Simulation summary

Ge2Hf2Ni in C2/m, #12 | r²SCAN | resistivity times mean free path along worst axis 27.5 ×10⁻¹⁶ Ω m²
Fe2CuGa in P4/mmm | r²SCAN | resistivity times mean free path along worst axis 10.2 ×10⁻¹⁶ Ω m² | spin polarisation of current 58 %
Pd2Al3 in I4/mmm | r²SCAN | resistivity times mean free path along worst axis 16.4 ×10⁻¹⁶ Ω m²
La4Zn2N in C2/m | r²SCAN | resistivity times mean free path along worst axis 27.9 ×10⁻¹⁶ Ω m²
CaZnF5 in C2/c | r²SCAN | resistivity times mean free path along worst axis 115 ×10⁻¹⁶ Ω m² | spin polarisation of current -100 %
Ag2Al4Ga3 in C2/m, #12 | r²SCAN | resistivity times mean free path along worst axis 10.4 ×10⁻¹⁶ Ω m²
ZrAgAl in Cmcm | r²SCAN | resistivity times mean free path along worst axis 48.2 ×10⁻¹⁶ Ω m²
CuRh9Ta2 in P4/mmm, #123 | r²SCAN | resistivity times mean free path along worst axis 13.4 ×10⁻¹⁶ Ω m²
Nb7P4 in C2/m, #12 | r²SCAN | resistivity times mean free path along worst axis 24.5 ×10⁻¹⁶ Ω m²
ScZr2 in C2/c, #15 | r²SCAN | resistivity times mean free path along worst axis 21.3 ×10⁻¹⁶ Ω m²
As4SbSn3 in Cmmm, #65 | r²SCAN | resistivity times mean free path along worst axis 10.5 ×10⁻¹⁶ Ω m²
As3W2 in C2/m, #12 | r²SCAN | resistivity times mean free path along worst axis 37.0 ×10⁻¹⁶ Ω m²
Al2HfZr in Amm2, #38 | r²SCAN | resistivity times mean free path along worst axis 21.7 ×10⁻¹⁶ Ω m²
Ag2RuSc3 in P4/mmm, #123 | r²SCAN | resistivity times mean free path along worst axis 13.3 ×10⁻¹⁶ Ω m²
In4Te3Se in P2/c | r2SCAN+rVV10 | resistivity times mean free path along worst axis 15.1 ×10⁻¹⁶ Ω m²
Sr2Pd4ZnAs3 in P-4m2 | r²SCAN | resistivity times mean free path along worst axis 29.3 ×10⁻¹⁶ Ω m²